compound & case & method & remark & out-of-plane IR intensity per cell [km/mol] \\
\hline
amorphous SiO$_2$ slab bearing 4.1 OH per square nanometer of surface & band of the bend of OH bonded to Si (mixed with the Si-O stretch of OH bonded to Si; motion of the slab's own bonds; the lower in wavenumber of 2 such; one mode per cell) at the reacting site after the step O-H* + Si(nPr)(OMe)3 → O-Si(OMe)3* + C3H8, A$_{cell}$ = 1.5 nm² & rev-vdW-DF2 & not checked against measurements; one small patch, and a learned potential made the glass; the product may have lower forms & 11 \\